Compound, Space group, Case, Theory, Remark, Result
BaCaMg4P4, "P2/m, no. 10", (100) plane strained biaxially by +2%, r²SCAN, -, theoretical energy band gap 1.52 eV
Hf2SnSiO8, "I-4m2, no. 119", -, PBEsol, -, static dielectric constant ε_0 38.2
Pt2Pd, "P-3m1, no. 164", -, EAM (force field), -, mean atomic volume 14.9 Å^3/atom
YI3 (yttrium iodide), -, "atomically thin sheet, lattice fixed to that of SbI3", PBEsol, -, effective mass of electrons 1.22 m₀
Hf3Pt, "P6_3/mmc, no. 194", -, PBE, -, average DOS within approximately ±0.2 eV of the Fermi level 1.038 states/eV per atom
BaSrRu2O6, "Amm2, no. 38", under uniaxial strain of +1.6% in the [100] direction, PBEsol, -, longest Sr–neighbour distance in the first coordination sphere 2.609 Å; average strain perpendicular to the loading direction -0.520 %
YGaAl2N4, "P3m1, no. 156", -, r²SCAN, doubtful: it includes the strain energy of another functional's geometry, formation energy from the elements -1.21 eV atom⁻¹
GaS, P63mc, -, r2SCAN+D3(BJ)-ATM, -, harmonic average of the effective mass of holes over crystal directions 0.502 m₀